Computed values

Within PET-OMat-S+D3(BJ) (machine-learned potential), Cs4SnPb3Br12 (Im-3m) (remark: doubtful: the cell and its end members may not have kept one structure) is found to have a formation energy referenced to the Pm-3m phases of CsPbBr3 and CsSnBr3 of 0.786 meV per atom.